Computed values

DFT (PBEsol) predicts that a two-dimensional (2D) nanosheet of Sc₂Se₃ has a theoretical widest gap near the Fermi level of 1.263 eV and a theoretical gap between filled and empty levels of 1.263 eV.

hybrid DFT (HSE06) predicts that Cu2ZrS3 (C2/m) has a theoretical smallest direct gap of 1.606 eV.

DFT (r2SCAN) predicts that GaAlAs2 (P3m1) has a lattice constant a of 3.999 Å and a lattice constant c of 19.77 Å.

r2SCAN+rVV10 predicts that neutral v_La in FeLa₂LiO₆ (R3̄) (40 atoms per supercell) (remark: not the ground state) has a net spin moment of the cell of 15 μB and a largest spin moment on one atom of 2.389 μB.

DFT (PBEsol) gives the (001) face of NbTl₂CsTe₄ (I4̄2m) (t_film = 13.5 Å) an electron affinity of 3.66 eV.

AM05 predicts that BaKSb (P6₃/mmc) has a lowest optical phonon at the zone centre (negative if imaginary) of 60.90 cm⁻¹.

DFT (PBEsol) gives Al₂InZr (I4̄m2) a lowest optical phonon at the zone centre (negative if imaginary) of 131.7 cm⁻¹.

r2SCAN+D3(BJ)-ATM gives Hf₂S₃Se (Pm) a theoretical widest gap near the Fermi level of 1.156 eV and a theoretical gap between filled and empty levels of 1.156 eV.

TASK predicts that Al6PAs3Sb2 (Pm) has a theoretical widest gap near the Fermi level of 1.725 eV and a theoretical gap between filled and empty levels of 1.725 eV.

DFT (LDA) predicts that Zr_Fe in tetragonal FeSi₂ (site fraction 1/8) (remark: doubtful: it includes the strain energy of another functional's geometry) has a substitution energy of 3.69 eV.

hybrid DFT (HSE06) gives YGeBi (Cmcm) a theoretical band gap of 0.00 eV.

hybrid DFT (HSE06) gives neutral v_Zn in Al₄ZnAg₃Ba₂ (P4̄m2) (vs. pure elements, 40 atoms/cell) (remark: doubtful: it includes the strain energy of another functional's geometry) a formation energy of 1.13 eV.

DFT (r2SCAN) predicts that Os_Fe (next to 3 Co, 7 Fe and 4 Ga) in Ga₂CoFe₄ (R3̄m) (site fraction 1/16) has a substitution energy of 0.31 eV.

DFT (LDA) predicts that TiCo₆Si₄ (P6̄m2) has a density of states within about 0.4 eV of the Fermi level of 0.747 states/eV per atom.

r2SCAN+rVV10 predicts that Al₄CuPd₃La₂ (P4̄m2) has a density of states within about 0.4 eV of the Fermi level of 0.672 states/eV per atom.

DFT (LDA) gives the (100) face of Zn₂BaSb₂ (P4/nmm) (t_film = 10.1 Å) a density of states within about 0.2 eV of the Fermi level of 0.384 states/eV per atom.

MS-B86bl gives neutral Geᵢ in CrMn₂GeS₆ (R3) (vs. pure elements, 30 atoms/cell) (remark: doubtful: it includes the strain energy of another functional's geometry) a formation energy of 2.05 eV.

DFT (r2SCAN) predicts that neutral v_S in rock salt LaS (32 atoms per supercell) has a mean outward shift of the defect site's first shell of neighbours of 0.036 Å and a largest shift of a host atom of 0.036 Å.

PET-OMat-S (machine-learned potential) predicts that neutral v_Mg (next to 1 In and 11 Mg) in InMg₈ (I4/mmm) (Mg-rich environment, 27 atoms per supercell) has a formation energy of 0.73 eV.

DFT (r2SCAN) gives Ni₃Pd (R3̄m) a density of states within about 0.2 eV of the Fermi level of 1.174 states/eV per atom, a mean Fermi velocity of 3.144 10⁵ m/s, a spin polarisation near the Fermi level of -73.19 %, a shear modulus (Hill average) of 86.93 GPa, a Young's modulus (Hill average) of 228.3 GPa and an elastic constant C11 of 338.1 GPa.

hybrid DFT (HSE06) gives Ag_Cd (site 3 of 4) in ZnHgCd₄Se₆ (P3m1) (site fraction 1/16) (remark: doubtful: a missing or small moment may come from starting with too little spin, or none) a theoretical widest gap near the Fermi level of 0.935 eV, a theoretical gap between filled and empty levels of 0.000 eV, a net spin moment of the cell of 0.000 μB and a largest spin moment on one atom of 0.000 μB.

SevenNet-l3i5 (machine-learned potential) predicts that Se_Te (next to 3 Hg and 1 Zn) in ZnHgTe₂ (Pmn2₁) (site fraction 1/16) has a substitution energy of -0.15 eV.

hybrid DFT (HSE06) gives Sb_Bi in AlBiO₃ (P4mm) (site fraction 1/8) a substitution energy of 0.15 eV.

r2SCAN+SOC predicts that the (001) face of Pt₂ZrHfLa₂ (Ibam) (t_film = 9.3 Å) (remark: doubtful: it includes the strain energy of another functional's geometry) has a surface energy of 1.37 J/m2.